First-principles data

rhombohedral InGaSe2 (R3m, no. 160), isolated sheet, 2L | r2SCAN+D4 (remark: doubtful) | E_vac − E_VBM 5.60 eV
tetradymite-type Bi2Se2Te, isolated sheet, thickness 1 layer | rev-vdW-DF2 | E_vac − E_VBM 6.22 eV
CaCl2 (Fm-3m), (111) surface, 15.3 Å film | DFT-r2SCAN | E_vac − E_VBM 7.68 eV
rhombohedral Cs2O (caesium oxide) (R-3m, no. 166), (11-20)-oriented surface, 10.7-Å-thick slab | HSE06@PBE | E_vac − E_VBM 3.21 eV